First-principles data

At the PBEsol ΔSCF on r2SCAN+rVV10 geometries level, a Ti atom (in C8H25N4Ti; bonded to 4 N, and to O of the surface) of reacted Ti(NMe2)4 (turned into C8H25N4Ti (with H from the slab, on O)) on hydroxylated anatase TiO₂(001) slab with 4.7 terminally bound OH per nm² of surface (adsorbed at a surface density of 0.78 × 10¹⁴ per cm²) (remark: its lab check passed, but had no case like this; the real surface's full reconstruction is left out; its calibration, in a metal, may not carry over; other products may be lower; less sure for a transition metal in a compound) shows a core-level Ti 2p3/2 binding energy (from the vacuum level of the adsorbate-free surface, calibrated to one measured line) of 461.46 eV.
According to PBEsol ΔSCF on r2SCAN+rVV10 geometries, a surface Ti atom (bonded to 5 N, and to Ga of the adsorbate; 0.1 Å below the adsorbate-free surface's top heavy atom) beside intact adsorbed GaCl3 on clean TiN(100) (adsorbed at a surface density of 0.86 × 10¹⁴ per cm²) (remark: its lab check passed, but had no case like this; partly dissociated, with a bond stretched by over 18%; its calibration, in a metal, may not carry over; at best metastable, as a reacted form is lower) has a core-level Ti 2p3/2 binding energy (from the Fermi level, calibrated to one measured line) of 454.85 eV.
According to RPBE ΔSCF on r2SCAN+rVV10 geometries, a surface Ti atom (bonded to 2 H and 9 Ti, and to C of the adsorbate; 0.2 Å above the adsorbate-free surface's top heavy atom; one of 2 alike) beside reacted SiMe3(NHSiMe3) (split into C6H12NSi2 (on Ti) and 7 × H (on Ti)) on bare Ti(0001) (coverage 0.84 per nm²) (remark: its lab check passed, but had no case like this; other products may be lower) has a core-level Ti 2p3/2 binding energy (from the Fermi level, calibrated to one measured line) of 453.98 eV and a core-level Ti 2p3/2 binding-energy shift (relative to the substrate's own line) of 0.25 eV.
At the r2SCAN ΔSCF on r2SCAN+rVV10 geometries level, a surface Ti atom (bonded to H and 8 Si, and to C of the adsorbate; level with the adsorbate-free surface's top heavy atom) beside intact adsorbed Ta(NtBu)(NEt2)3 on bare, unpassivated (001) surface of the C54 polymorph of TiSi₂ (adsorbed at a surface density of 0.64 × 10¹⁴ per cm²) (remark: its lab check passed, but had no case like this; the thin slab distorts; the surface is metastable, as it has a lower form; partly dissociated, with a bond stretched by over 18%; its calibration, in a metal, may not carry over; at best metastable, as a reacted form is lower; a bond of the surface opens) shows a core-level Ti 2p3/2 binding energy (from the Fermi level, calibrated to one measured line) of 453.74 eV.
At the PBEsol ΔSCF on r2SCAN geometries level, a Ti atom (bonded to 5 N at 2.06 to 2.15 Å and 1 O at 2.12 Å; bonded to the added O; 2.2 Å into the electrode from the electrode's outer plane) at O on N's site (in the electrode's outer plane) in a stack of amorphous SiO₂ layer between (001)-oriented TiN electrodes with an additional 1.7 oxygen atoms per square nanometre (remark: atoms' shifts narrowly missed their lab check; one small model of the interface) shows a core-level Ti 2p3/2 binding energy (from the Fermi level, calibrated to one measured line) of 455.71 eV, a core-level Ti 2p binding-energy shift (relative to the mean line inside the electrode without the defect) of 0.16 eV, an initial-state part of the Ti 2p shift (relative to the mean line inside the electrode without the defect) of 0.20 eV and a final-state (screening) part of the Ti 2p shift (relative to the mean line inside the electrode without the defect) of -0.04 eV.
According to r2SCAN ΔSCF, a Ti atom (bonded to 5 N at 2.05 to 2.16 Å and 1 O at 2.18 Å; bonded to the added O; 2.4 Å into the electrode from the electrode's outer plane that the polarization points towards) at O on N's site (1.2 Å into the electrode from the electrode's outer plane that the polarization points towards) in a stack of o-Hf₀.₅Zr₀.₅O₂ layer with a TiN(111) electrode on each side (remark: atoms' shifts narrowly missed their lab check; one small model of the interface; the stack's own moments are left out) has a core-level Ti 2p3/2 binding energy (from the Fermi level, calibrated to one measured line) of 455.24 eV and a core-level Ti 2p binding-energy shift (relative to the mean line inside the electrode without the defect) of 0.12 eV.
According to PBEsol ΔSCF on r2SCAN geometries, an added Ti atom (bonded to 4 O at 1.77 to 1.89 Å; 2.6 Å into the amorphous SiO2 from the electrode's outer plane) at Ti on Si's site (2.6 Å into the amorphous SiO2 from the electrode's outer plane) in a stack of amorphous SiO₂ film with Ru(0001) top and bottom electrodes and 1.1 × 10¹⁴ cm⁻² of extra oxygen (remark: atoms' shifts narrowly missed their lab check; one small model of the interface; a final state screened by an electron from the metal, up to 1 eV under the poorly screened one; the oxide's binding energies are probably too high) has a core-level Ti 2p3/2 binding energy (from the Fermi level, calibrated to one measured line) of 456.53 eV.